According to HSE06-D3(BJ)//r²SCAN+rVV10, H2 adsorbed on a full inhibitor layer of bis(dimethylamino)dimethylsilane (bound by SiMe2(NMe2)2 + H* → SiC4H12N* + C2H7N; 0.7 per nm²) on methylated a-SiO$_{2}$ (SiOCH model) with 2.8 Si-CH$_{3}$ and 1.4 OH per nm² (1.45 nm² cell) (remark: r2SCAN+rVV10 missed its lab check on layers' densities and losses; one patch of a glass that a learned potential made; the slab may have a lower form) has a molecular adsorption energy (negative if bound) of -0.07 eV.